Calculated properties

Task: estimate the PET-MAD-S 1.6 (machine-learned potential) result for tetragonal Ca₄YSe₅ [I4/mmm].
Answer: elastic stiffness constant C44 26.43 GPa, VRH Poisson's ratio 0.231, longitudinal wave velocity of the polycrystalline aggregate 4.902 km s⁻¹, speed of sound (shear waves, polycrystal) 2.899 km s⁻¹ and Debye temperature ΘD from the average sound velocity 323.8 K

Q: What does MACE-MPA-0+D3(BJ) (machine-learned potential) give for monoclinic indium monoselenide [Cm]?
A: The elastic stiffness constant C44 is 8.85 GPa and the VRH Poisson's ratio is 0.271.

Q: What does PET-OMat-S (machine-learned potential) give for CrAg8 [I4/mmm]?
A: The elastic stiffness constant C44 is 35.84 GPa, the VRH Poisson's ratio is 0.371, the longitudinal wave velocity of the polycrystalline aggregate is 3.474 km s⁻¹, the speed of sound (shear waves, polycrystal) is 1.574 km s⁻¹ and the Debye temperature ΘD from the average sound velocity is 202.8 K.

Q: What does HSE give for tetragonal ordered Hf₀.₅Zr₀.₅Si₀.₅Ge₀.₅O₄ [I4̄m2]?
A: The elastic stiffness constant C44 is 101.5 GPa, the ΔE_mix vs. I4̄m2 Hf₂SiGeO₈ and I4̄m2 Zr₂SiGeO₈ is 0.617 meV per atom, the VRH Poisson's ratio is 0.303, the longitudinal wave velocity of the polycrystalline aggregate is 7.675 km s⁻¹, the speed of sound (shear waves, polycrystal) is 4.077 km s⁻¹ and the Debye temperature ΘD from the average sound velocity is 606.6 K.